TiPtSe3Te (Cm, #8) was studied in optB86b-vdW, where its mean density of states in a window of roughly ±0.2 eV centred on EF equals 0.284 states/eV per atom.
Cr substituting for V in VCuO4 (Imma) (16.7% Cr) was studied in DFT-LDA, where its mean density of states in a window of roughly ±0.4 eV centred on EF equals 0.340 states/eV per atom.